DFT results

PBEsol+U predicts that Pb2HfZrO6 in Imm2 has a calculated lowest direct bandgap of 1.855 eV.